DFT results

- ordered Sc0.75In0.25N (I4/mmm): HSE06 theoretical Eg 1.58 eV